ZrBa₂N₂Cl₂ in I4/mmm
functional: r²SCAN+rVV10
lowest optical phonon frequency: -160 1/cm
maximum zone-center phonon frequency with LO-TO splitting: 547 1/cm

rutile SnO2 in P42/mnm
functional: r²SCAN+rVV10
lowest optical phonon frequency: 111 1/cm
maximum zone-center phonon frequency with LO-TO splitting: 772 1/cm
combined spectral width of the hyperbolic regions: 306 1/cm